Crystal	Space group	System	Method	Remark	Result
C$_{4}$H$_{16}$Cl$_{4}$FeN$_{2}$	P2$_{1}$/c	under an applied pressure of 1 GPa	r²SCAN+D3(BJ)	-	distance from iron to the furthest atom in its first coordination sphere 2.312 angstrom; ΔV/V$_{0}$ -7.285 %
FePd$_{8}$Cu$_{2}$	C2/m	-1% (001) biaxial strain	PBEsol	-	distance from iron to the furthest atom in its first coordination sphere 2.710 angstrom; out-of-plane strain ε$_{⊥}$ for the (001) orientation 1.048 %
FeSbSe	P2$_{1}$/c	+1.2% (001) biaxial strain	r2SCAN	-	distance from iron to the furthest atom in its first coordination sphere 2.811 angstrom; out-of-plane strain ε$_{⊥}$ for the (001) orientation -0.469 %
Fe$_{5}$Ge$_{2}$	Ibam	+2% (001) biaxial strain	PBEsol	-	distance from iron to the furthest atom in its first coordination sphere 2.913 angstrom; out-of-plane strain ε$_{⊥}$ for the (001) orientation -2.121 %
Fe3PtNi2	Cmmm	-	PBEsol	-	distance from iron to the furthest atom in its first coordination sphere 2.587 angstrom
beta-FeSi$_{2}$	-	-	HSE06	-	distance from iron to the furthest atom in its first coordination sphere 2.413 angstrom
C$_{5}$FeO$_{5}$	C2/c	under an applied pressure of 4 GPa	HSE06+D3	-	distance from iron to the furthest atom in its first coordination sphere 1.785 angstrom; ΔV/V$_{0}$ -19.05 %
Fe3CoMn2	C2/m	+0.8% biaxial strain in the (001) plane	PBEsol	doubtful	distance from iron to the furthest atom in its first coordination sphere 2.487 angstrom; out-of-plane strain ε$_{⊥}$ for the (001) orientation -0.555 %